crystal	symmetry	case	functional	remark	result
Zr3MnO	Pm-3m	-	HSE06	without LO-TO splitting	highest Γ-point phonon frequency 510 cm⁻¹
CoRbF₆	R-3m	on the lattice of RbIrF6	PBEsol	-	net magnetic moment μ 0.25 μB/atom